First-principles data

- InZn2Au5 (Cmmm): HSE06 hybrid DFT calculated bandgap 0.00 eV
- Ti3O3N2 (Cmc21): r2SCAN meta-GGA mh* along c 1.2 m_0, hole eff. mass (a direction) 2.0 m_0, mh* (∥ b) 7.0 m_0